Task: estimate the HISS+SOC result for the (1 0 0) facet of Nb2Pd intermetallic [Fmmm] (5.4 Å thick).
Answer: DOS within ~0.2 eV of EF 0.501 states/eV per atom

Q: What does HSE06 hybrid DFT give for the (110) surface of V3Mo [Cmcm] (4.9 Å film)?
A: The DOS within ~0.2 eV of EF is 0.631 states/eV per atom.

Q: What does BEEF-vdW give for Zr2VN2 (zirconium vanadium nitride) [C2/m]?
A: The DOS within ~0.2 eV of EF is 0.426 states/eV per atom.

Q: What does HSE06 hybrid DFT give for the (1 0 0) facet of HfNi2B2 (hafnium nickel boride) [I4/mmm] (5.1 Å thick)?
A: The DOS within ~0.2 eV of EF is 0.545 states/eV per atom.

Task: estimate the GGA-PBEsol result for the (0 0 1) facet of MgZrCo intermetallic [Cmcm] (11.9 Å thick).
Answer: DOS within ~0.2 eV of EF 0.866 states/eV per atom

Task: estimate the r2SCAN meta-GGA result for the (100) surface of SrMgZnGe2 [I-4m2] (4.4 Å film).
Answer: DOS within ~0.2 eV of EF 0.334 states/eV per atom

Task: estimate the HSE06 hybrid DFT result for BaGa5 intermetallic [P6/mmm].
Answer: DOS within ~0.2 eV of EF 0.414 states/eV per atom

Task: estimate the HSE06 hybrid DFT result for Zr2WSi2 [P4/mbm].
Answer: DOS within ~0.2 eV of EF 0.246 states/eV per atom

Task: estimate the r2SCAN meta-GGA result for MnAu6Ag2 intermetallic [C2/m].
Answer: DOS within ~0.2 eV of EF 0.269 states/eV per atom, spin polarization ratio near the Fermi energy -2.39 % and highest spin moment of any atom 4.419 μ_B

Q: What does PBEsol+D3(BJ) give for a (001) surface slab of AuCuIn intermetallic (ca. 14 Å thick, in the ordered crystal's own setting, outermost In sites occupied by Sn) (remark: doubtful)?
A: The DOS within ~0.2 eV of EF is 0.380 states/eV per atom.

Task: estimate the HSEsol result for the (10-10) surface of Hf2V3Fe [P63/mmc] (8.9 Å film).
Answer: DOS within ~0.2 eV of EF 0.698 states/eV per atom

Task: estimate the WC result for the (100) surface of KRh2P2 [I4/mmm] (7.8 Å film).
Answer: DOS within ~0.2 eV of EF 0.684 states/eV per atom